Q: What does r²SCAN give for Ta$_2$WNb$_2$ [I4mm, No. 107]?
A: The mean density of states in a window of roughly ±0.2 eV centred on E$_F$ is 1.112 states/eV per atom, the isotropically averaged Drude plasma energy is 7.886 eV, the unscreened plasma energy in the basal plane is 8.245 eV, the c-axis Drude plasma frequency is 7.117 eV, the bulk resistivity × MFP, directional mean is 5.056 10⁻¹⁶ Ω m² and the resistivity–mean free path product in the basal plane is 4.584 10⁻¹⁶ Ω m².